Calculated properties

RbSc₂Cl₇ (space group Cmmm), under biaxial strain of +3% in the (001) plane, other dimensions fixed; r²SCAN (remark: without LO-TO splitting); highest phonon wavenumber at q = 0 (without LO–TO splitting): 273 1/cm